## bare Ge(100) surface with buckled (asymmetric) dimers ordered p(2×2), reaction NH3 → NH2* + H* (dissociative adsorption), lateral cell area of 1.28 nm²
r2SCAN+rVV10 results
ZPE(TS) − ZPE(adsorbed state): -0.20 eV
zero-point energy correction to the transition-state energy relative to the separated reactants: -0.07 eV
ZPE contribution to the adsorption energy of the precursor state before reaction: 0.13 eV
zero-point energy correction to the reaction energy from the separated reactants to the product: -0.03 eV

## monoclinic Ga$_2$O$_3$, Ca–Si defect pair (Ca$_\text{Ga}$–Si$_\text{Ga}$), charge 0, at a 6-fold site of Ga and a 4-fold site of Ga, C1 symmetry, local vibrational mode: the 3rd highest of 4, mainly a stretch of O-Si
HSE06 at r2SCAN's lattice results
remark: its lab check passed, but had no case like this; may lie within the host's longitudinal optical band
ν$_{harm}$: 862 cm-1

## intermediate in the aqueous cleavage of the Si-Si bond of SiH2(SiH3)-SiH3 (a cluster model of silicon) by HF2⁻, 4 further explicit waters, etchant at 1 mol/L, associative path; at this point: adduct
B3LYP-D4/C-PCM results
Si-Si bond distance (bond to the leaving group): 2.458 Å
Si-F bond length (entering group): 1.922 Å
∠(new ligand–central atom–leaving group): 177 deg

## gaseous BH(iPr)2, name: diisopropylborane
G0W0@ωB97X-D3(BJ)//ωB97X-D3(BJ) results
remark: not checked against measurements
binding energy of occupied level 13, counted from the highest, with levels of like energy grouped: 22.3 eV
binding energy of occupied level 14, counted from the highest, with levels of like energy grouped: 24.8 eV

## reaction Ni(acac)* → Ni* + acac* on Al-terminated Ni2Al3(10-11), acac: acetylacetonate
rev-vdW-DF2 results
remark: the barrier may be too low, as DFT didn't follow the whole path; the barrier may be far too high, as the path may not begin at the reactant's lowest pose; an earlier saddle may be higher
Ni-O bond length in the transition state (breaking bond): 3.03 Å
ν$_{imag}$ of the transition state (magnitude, slab frozen): 31 cm-1
transition-state net Bader charge of the adsorbate: -3.02 e
ZPE correction to E$_a$,fwd: 0.01 eV

## wurtzite ZnO in P63mc, Pt on Zn's site, net spin 2 μB at charge +2 and 1 μB at charge +1
HSE06 hybrid DFT results
remark: the spin is unsure; the carrier changes its orbital on the way; such barriers missed their lab check, and real ones can be far lower
Marcus-theory energy barrier to electron capture, initial charge +2: 0.21 eV
E$_b$,p (classical, CC diagram, q = +1 before capture): 0.00 eV
non-radiative hole-capture barrier by Marcus theory, starting from charge state +1: 0.01 eV

## Pd-Al compound Pd$_2$Al$_3$ in P-3m1, free-standing 0.82 nm diameter [0001] nanowire, modeled as a periodic Al$_{10}$Pd$_7$ cell of 17 atoms
PBEsol on rescaled r2SCAN geometries results
electronic density of states at the Fermi energy, N(E$_F$): 0.447 states/(eV atom)

## Si0.5Ge0.5(100)-(2×1), with one H on each dimer atom, etch step H2O2(g) → H2O (near the surface, with no covalent bond to it) + O (on the site's neighbour Ge and a further Ge), with the surface's Ge-Ge parted (the first reaction of H2O2 near the Si-Ge back bond of (*Ge)(*GeH)(*Si)SiH), near the site: one Ge that starts bonded to Si at 2.40, Ge at 2.43, Ge at 2.45 and Ge at 2.45 Å, 1.22 nm² cell
transition-state theory on RPBE//r2SCAN+rVV10 results
remark: r2SCAN+rVV10 missed its lab check on barriers; another bond may react more easily; one random arrangement of the alloy
base-10 logarithm of the reaction rate in s⁻¹ per unoccupied site, starting from the gaseous reactant at 1 Torr and 25 °C: -10.4
base-10 logarithm of the reaction rate in s⁻¹ per unoccupied site, starting from the gaseous reactant at 1 Torr and 250 °C: -4.6
base-10 logarithm of the reaction rate in s⁻¹ per unoccupied site, starting from the gaseous reactant at 1 Torr and 600 °C: -1.3

## vitreous ZrSiO$_4$, one Ar atom, at one cell's bottleneck, in a ring of 3 Zr, 3 Si and 6 O atoms, centred 0.77 Å from the nearest atom of the undisturbed glass, closest contact Ar to O 2.54 Å
transition-state theory on r2SCAN+rVV10 results
remark: not checked against measurements; a learned potential made the glass; bonds of the glass change; uncertain by an order of magnitude or more; a real film may be far more permeable
common logarithm of that cell's permeation coefficient in mol/(m s Pa) for a dilute gas at 25 °C: -80.6
common logarithm of that cell's permeation coefficient in mol/(m s Pa) for a dilute gas at 200 °C: -56.1
common logarithm of that cell's permeation coefficient in mol/(m s Pa) for a dilute gas at 400 °C: -43.7
common logarithm of that cell's permeation coefficient in mol/(m s Pa) for a dilute gas at 900 °C: -31.1

## bare (110)-oriented RuO$_2$ surface, ordered monolayer of the amine C4H11N (R-NH2 → RNH2*, R = butyl), molecular coverage 2.55 nm⁻², 1 per periodic cell
BEEF-vdW on rev-vdW-DF2 geometries results
remark: not checked against measurements; r2SCAN+rVV10's magnetism here may be an artefact; without spin, though the layer may be magnetic
reaction energy per molecule relative to the uncoated surface and gas-phase molecules (negative = favorable): -1.86 eV

## amorphous Ga-Zn mixed oxide with a molar Ga-to-Zn ratio of 2:1, O atom (bonded to 2 Ga and 1 Zn; 3.03 Å from the defect) at an O vacancy (charge +2; the missing O was bonded to 2 Ga and 1 Zn; nearest metals Zn at 1.8 Å, Ga at 2.1 Å, Ga at 2.6 Å, Zn at 3.0 Å and Ga at 3.3 Å)
r2SCAN meta-GGA results
remark: such values missed their lab check; a learned potential made the glass
C_Q(¹⁷O): 5.97 MHz
quadrupole asymmetry parameter η: 0.15

## hydroxylated hexagonal La$_2$O$_3$(0001) surface with 10.0 OH/nm², reaction O-H* + TaCl5 → O-TaCl4* + HCl (first ligand exchange), lateral cell area of 1.20 nm²
r2SCAN+rVV10 results
ΔE$_{ZPE}$ of the overall reaction, from separated reactants to separated products: -0.12 eV

## the gas-phase dissociative electron attachment e⁻ + WCl5(NHtBu) → WCl4(NHtBu) + Cl⁻
B2GP-PLYP-D3(BJ)//ωB97X-D3(BJ) results
remark: not checked against measurements
thermodynamic energy threshold E$_{thr}$ at 0 K: -1.31 eV

## 4H-SiC, B–Mg defect pair (B$_\text{C}$–Mg$_\text{Si}$), C_h plus Si_h, net spin 0 μB at charge +3, 1 μB at charge +2, metastable at charge +2
HISS results
remark: it has rearranged away from the named sites; the same atoms are lower as another defect; one charge is never the lowest (negative U); this method missed its lab check
charge-state transition level (3+/2+) referenced to the VBM: 1.59 eV
charge-state transition level (3+/2+) under the CBM: 2.09 eV

## amorphous In-Zn mixed oxide with a molar In-to-Zn ratio of 1:2, Zn atom (with a share of the trapped electrons; neighbours O at 1.99, 2.00 and 2.44 Å; nearest metal Zn at 2.41 Å; 1.46 Å from the defect) at an O vacancy with one H 2.9 Å away (charge -1; as H on metal; the missing O was bonded to 1 In and 3 Zn; the metals nearest to the vacant site are Zn at 1.5 Å, Zn at 1.6 Å, Zn at 1.9 Å, In at 2.7 Å and In at 2.9 Å)
r2SCAN ΔSCF results
remark: not checked against measurements; a learned potential made the glass; metals trap two of the electrons, and in HSE06 such forms are almost never as stable as charge +1; without the cell's charged background, about 0.2 eV higher per unit of positive charge
E$_B$(Zn 2p) − ⟨E$_B$(Zn 2p, defect-free film)⟩: 0.78 eV

## amorphous In-Zn mixed oxide with a molar In-to-Zn ratio of 1:5, O atom (neighbours Zn at 1.91 Å (which has 4 O), Zn at 1.96 Å (3 O), Zn at 2.03 Å (4 O), In at 2.16 Å (5 O); 2.51 Å from the defect) at an O vacancy (charge 0; the missing O was bonded to 1 In and 3 Zn; nearest metals Zn at 1.7 Å, Zn at 1.7 Å, Zn at 1.7 Å, In at 2.5 Å and In at 3.4 Å), convolved with a 1 eV broadening function, energies calibrated on the observed peak of ZnO
LAK with a full core hole on r2SCAN geometries results
remark: such values missed their lab check; a learned potential made the glass
E$_{onset}$ (O K-edge, σ = 0.25 Mb): 531.83 eV
absorption-weighted mean photon energy ⟨E⟩ at the O K edge from 528 to 548 eV: 538.52 eV
photon energy of the 1st of 2 absorption maxima at the oxygen K edge: 535.3 eV
O K-edge photoabsorption peak location (no. 2 of 2): 537.8 eV

## wurtzite Al$_{0.67}$Sc$_{0.33}$N doped with 16.7% Y on the cation sites, (0001) film, -2% biaxial strain, Al$_{24}$Sc$_{16}$Y$_8$N$_{48}$ SQS cell, homogeneous polarization switching via the h-BN-like structure
DFT-LDA results
remark: not checked against measurements
energy barrier to polarisation reversal, ΔE$_b$: 211.8 meV per formula unit
energy difference between the reversed and initial states at fixed dopant positions: -0.4 meV per formula unit

## amorphous In-Ga mixed oxide with a molar In-to-Ga ratio of 1:2, Ga atom (bonded to 4 O; to 5 O without the defect; 2.49 Å from the defect) at interstitial H (charge -1; as a hydroxyl; nearest metals Ga at 2.3 Å, Ga at 2.5 Å, Ga at 2.5 Å, Ga at 2.6 Å and In at 3.0 Å)
r2SCAN meta-GGA results
remark: such values missed their lab check; a learned potential made the glass; metals trap two of the electrons, and in HSE06 such forms are almost never as stable as charge +1; includes a lasting rearrangement of the glass
⁷¹Ga quadrupole coupling constant (C_Q): 21.2 MHz
quadrupole asymmetry parameter η: 0.22

## monoclinic ZrO$_2$, La–vacancy defect pair (La$_\text{Zr}$–V$_\text{O}$), charge +2, spin 1/2, on the O site with 3 Zr at a mean 2.09 Å, about C1 symmetry, nucleus: O with 3 Zr at 2.04 to 2.16 Å, 2.77 Å from the atom with the most spin
PBEsol on HSE06 geometries results
¹⁷O Fermi contact term: -4.74 MHz
anisotropic ¹⁷O hyperfine coupling constant b (A∥ = a + 2b): -10.4 MHz
¹⁷O nuclear quadrupole coupling e²Qq/h: -1.09 MHz
∫(ρ↑ − ρ↓) dV over the atom's Voronoi cell: 0.067 electrons

## (CH3)2NNH2* dissociation into N(CH3)2* and NH2* on Ru(0001) with 2.9 preadsorbed PF3 per nm², cell cross-section 1.02 nm^2
rev-vdW-DF2 results
remark: this method missed its lab check on clean surfaces' barriers; any barrier to entering the layer is left out
transition-state energy referenced to the vapour-phase reactant: -1.67 eV

## cubic Y$_2$O$_3$ in Ia-3, Co replacing Y (Co$_\text{Y}$), charge +2, spin 3, on the Y site with 6 O at a mean 2.28 Å, about C1 symmetry, nucleus: Y with 6 O at 2.20 to 2.45 Å, 3.81 Å from the atom with the most spin
r2SCAN on HSE06 geometries results
remark: a lower, rearranged state exists
∫(ρ↑ − ρ↓) dV over the atom's Voronoi cell: -0.008 electrons

## hydroxylated α-Al$_2$O$_3$(0001) with 15.3 bridging OH per nm², reaction O-H* + Ti(C5Me5)(OMe)3 → O-Ti(C5Me5)(OMe)2* + MeOH (first ligand exchange), lateral cell size 1.37 nm²
r2SCAN+rVV10 results
remark: not checked against measurements
reactant adsorption energy (negative if bound): -1.12 eV
ΔE from infinitely separated reactants to infinitely separated products for the best of the sites tested: -0.14 eV

## Zn segregant at the Ti-terminated Ir(111)/TiN(111) coincidence interface, 1.02 nm² of interface per solute atom, surface cell ratio 16:13, relative rotation 13.9°, residual TiN strain 0.8% / 0.8%
DFT (PBEsol) results
remark: the same calculation in r2SCAN missed its lab check; an idealized interface, with no sites tried inside the TiN; the conductor would break within itself first
change in ideal work of separation per segregant atom, Rice-Wang thermodynamic model, segregant on the Ir fracture surface (negative if embrittling): -0.71 eV

## wurtzite AlN in P6$_3$mc, Ca–vacancy defect pair (Ca$_\text{Al}$–V$_\text{N}$), charge-state-specific ground-state geometry
r2SCAN meta-GGA results
remark: not checked against measurements
charge-state transition level (+/0) referenced to the VBM: 1.26 eV
dε(+1/0)/dP, referenced to the VBM: -16 meV/GPa
rate of change with pressure of E$_C$ − E$_T$ for the (+1/0) level: 58 meV/GPa